Ni$_{3}$PdSi$_{4}$ (001) surface (space group Pm, monoclinic), spin-paired calculation / r2SCAN meta-GGA / E$_{surf}$: 1.71 J/m²